Calculated properties

GGA-PBEsol run on Zn5Ag4, (100) thin film, ~8 Å thick ({110} of the parent cubic lattice) finished: density of states within about 0.2 eV of the Fermi level = 0.341 states/eV per atom